First-principles data

SbTeI in C2/m by r²SCAN with independent particles and HSE06's gap, where absorption reaches 1 per μm (remark: by direct transitions alone, 0.42 eV above the indirect gap) -> optical absorption edge taken at α = 1 μm⁻¹ 1.61 eV
orthorhombic Cu2SrO3 in Cmmm, #65 by r²SCAN+U -> calculated energy band gap 1.53 eV
orthorhombic CdCa2P2 in Cmc2_1, #36, start: r²SCAN, carriers: electrons by G₀W₀@r²SCAN -> minimum eigenvalue of the G0W0 electron effective mass tensor 0.19 mₑ, G₀W₀ conduction-band effective mass in the heavy-mass direction 0.24 mₑ, assured electron density-of-states effective mass (G0W0) 0.19 mₑ, Nv*K* (electrons, G_0W_0) 0.9, assured electron complexity factor (G0W0) 0.9
monoclinic Cd2MgTe3 in Cc, #9 by r2SCAN -> κL along a at room temperature (BTE, r2SCAN) 4.10 W/m·K, b-axis κl at room temperature obtained by solving the BTE with the r²SCAN functional 3.99 W/m·K, c-axis κ_lat at room temperature from first-principles Boltzmann transport (r²SCAN) 3.99 W/m·K, phonon MFP at 50% of cumulative κL at room temperature from the Boltzmann transport equation with r2SCAN 186.9 nm, average lattice thermal conductivity κL at room temperature without isotope scattering (Boltzmann transport equation, r2SCAN) 4.04 W/m·K, four-phonon scattering rate of heat-carrying phonons normalized to their total rate at room temperature (Boltzmann equation, r2SCAN functional) 21.9 %